{"compound": "In2Sn", "space_group": "C2/m", "method": "DFT-HSE06", "remark": "doubtful: it relaxed to a cell whose proportions differ from the given one's by over 8%", "lowest zone-center optical phonon frequency (negative if imaginary) [cm⁻¹]": 35.01}